DFT results

| crystal | symmetry | method | result |
|---|---|---|---|
| Dy2O2(CN2) | P-3m1 | r²SCAN | volume 13.8 Å³/atom |
| ordered ZrVGe0.75Si0.25 | Cmcm | r²SCAN | magnetic moment 0.00 μB/atom |